Simulation summary

r2SCAN meta-GGA gives Pt₂Zn₂Ga (space group P3̄m1) an interband ε_2 at 3 eV of 8.9 and an interband ε_2 at 5 eV of 6.5.
r2SCAN meta-GGA predicts that La₂YSi₂ (space group P4/mbm) has an interband ε_2 at 3 eV of 13 and an interband ε_2 at 5 eV of 6.3.
r2SCAN meta-GGA gives Co₂FeSi (space group P4/mmm) an interband ε_2 at 0.5 eV of 18, an interband ε_2 at 0.75 eV of 17, an interband ε_2 at 1 eV of 14, an interband ε_2 at 1.25 eV of 18, an interband ε_2 at 1.5 eV of 16 and an interband ε_2 at 2 eV of 19.
r2SCAN meta-GGA gives BaSr₂ (space group R3̄m) an interband ε_2 at 3 eV of 2.7 and an interband ε_2 at 5 eV of 1.3.